Compound	Symmetry	Case	Functional	Remark	Peak traction (in rigid separation, estimated at r2SCAN's peak opening) [GPa]
cubic SiC	F-43m	cleavage on the (111) plane, complementary Si- and C-terminated surfaces, initial interplanar distance 1.89 Å at the cleavage plane	PBEsol on rescaled r2SCAN geometries	not checked against measurements	56.0